## GaP (P4_2/mnm, tetragonal), (001) surface, 3.8 Å film
GGA-PBEsol results
ionization energy: 5.88 eV
lab value: GaP (F-43m): ionisation energy = 5.83 eV (photothreshold)

## NiAs-type CuSn (P6_3/mmc, hexagonal)
r²SCAN+SOC results
average DOS within approximately ±0.4 eV of the Fermi level: 0.302 states/eV per atom